Crystal	Space group	Case	Theory	Remark	Result
Zn₂AgAu₂La	P3̄m1	cell parameters taken from SrAu₂AgZn₂	PBEsol+D3	-	density of states within about 0.2 eV of the Fermi level 0.528 states/eV per atom
CaCu2Al	P63/mmc	-	WC	-	calculated band gap 0.00 eV
ScTiPtGa	P4mm	-	MACE-MPA-0 (machine-learned potential)	-	shear modulus (Hill average) 40.35 GPa; Young's modulus (Hill average) 107.8 GPa; elastic constant C11 141.0 GPa; elastic constant C12 70.10 GPa; elastic constant C13 107.8 GPa; elastic constant C33 165.8 GPa
SnAl₂Se	I4̄2d	-	PET-OMAD-S (machine-learned potential)	-	bulk modulus 48 GPa
Rh₂MgCaGe₂	P3̄m1	-	DFT-PBEsol	-	resistivity at 300 K 19.8 μΩ cm
ThNa₂Br₃Cl₃	P31m	-	r2SCAN+D3(BJ)	-	formation energy -2.22 eV/atom
magnesium germanium diphosphide	I4̄2d	+2.4% [001] uniaxial strain	DFT (r2SCAN)	-	volume 22.2 Å³/atom
ScSb₂Se₂S₂Br	C2/m	-	r2SCAN+rVV10	-	calculated band gap 1.45 eV
discandium carbide	R3̄m	cell parameters taken from Y₂C	DFT (LDA)	-	density of states within about 0.2 eV of the Fermi level 1.300 states/eV per atom; mean Fermi velocity 1.884 10⁵ m/s
Cd₂ZnC₃N₆	C2/m	pressure: 16 GPa	DFT-PBEsol	without LO-TO splitting	highest zone-center phonon 2127 cm-1
Al₆CuIr₂	P3̄m1	-	DFT (r2SCAN)	-	density 6.829 g/cm³; mean distance to the nearest neighbour 2.514 Å; lattice constant a 4.101 Å; lattice constant c 10.18 Å; mean distance from the Ir site to its 8 nearest neighbours 2.526 Å
Mg₄STe₂Se	Pm	-	DFT-PBEsol	doubtful	hole mass (harmonic mean over directions) 0.425 m_e